DFT results

Cr5Ga [Cmmm], (110) surface by r²SCAN → surface energy 2.4 J/m2
V8MoCr2 [C2/m], (40-1) surface by r²SCAN → surface energy 2.7 J/m2